| formula | symmetry | case | method | remark | result |
|---|---|---|---|---|---|
| wurtz-stannite Cu₂CdSiS₄ | - | Se-on-Cu substitution, site fraction 1/8 | r²SCAN | doubtful: a label or description may not fit the structure that was computed | average bond length at the dopant site (4 nearest neighbors) 2.725 Å |
| (010)-oriented monoclinic Ca₂CrNbO₆ surface | P2₁/c | thickness t = 8.2 Å | GGA-PBEsol | not the ground state | max. atomic spin moment ms 2.390 μB |
| rhombohedral MgCu₂Zn₄ | R3̄m | - | r²SCAN | - | volume 13.8 Å³/atom |
| (0001)-oriented hexagonal Pd₃Ni surface | P6₃/mmc | thickness t = 8.8 Å | r²SCAN | doubtful: the cells may be in different spin or electronic states, so their differences needn't come from the stated change | mean density of states in a window of roughly ±0.2 eV centred on EF 1.049 states/eV per atom; spin polarisation near the Fermi level -57.34 % |
| M-gadolinium tantalate | - | Ti-on-Ta substitution, site fraction 1/4 | RS-DDH | - | computed maximum bandgap in the neighbourhood of the Fermi energy 4.239 eV; computed HOMO-LUMO energy gap ΔEHL 0.812 eV; total magnetization of the cell 27 μB; max. atomic spin moment ms 6.933 μB |
| (110)-oriented cubic Cs₂KRhCl₆ surface | Fm3̄m | thickness t = 11.2 Å | HSE | - | computed VBM–CBM gap 3.05 eV |
| orthorhombic barium zincate (BaZnO₂) | Pna2₁ | (100) surface plane, thickness t = 15.8 Å | r²SCAN+D3(BJ) | - | E_surf 0.64 J m-2 |
| (101̄0)-oriented rhombohedral Ti₂Ni₃Cu₃ surface | R32 | thickness t = 7.8 Å | r²SCAN | - | computed VBM–CBM gap 0.00 eV |
| CrVO4-type aluminum phosphate | - | neutral missing P atom, 48-atom cell, chemical potentials of the pure elements | AM05 | doubtful: it includes the strain energy of another functional's geometry | ΔEf 15.66 eV |
| TiSe2 | - | (001) film, about 8 Å thick, with S for the outermost Se | r²SCAN | - | IP 5.74 eV |
| tetragonal La₂Ir₄AsP₃ | P4̄m2 | neutral Ir interstitial, 30 atoms/cell | r²SCAN | - | largest host-atom relaxation distance 1.209 Å |
| (101)-oriented tetragonal YGa₆ surface | P4/nbm | thickness t = 9.2 Å | LDA | - | work function φ 4.49 eV |